Computed values

With HSE, we obtain for the (10-10) facet of NiSrO$_3$ [P6$_3$mc] (18.5 Å thin film) an electron affinity (EA) of 2.3 eV. With HSE, we obtain for a Sr-for-Ba substitution (9-fold site) in Hf$_3$Ba$_4$O$_{10}$ [I4/mmm] (on 1 of 8 sublattice sites) a substitutional energy of 0.1 eV.